First-principles data

crystal optics for second-harmonic generation (r2SCAN+rVV10's bands, shifted to HSE06's gap) predicts that BiAlO$_{3}$ in No. 8 (wavelength: 1064) has a birefringence (λ = 1064 nm) of 0.260 and a min. phase-matched λ$_{2ω}$ of 402 nm.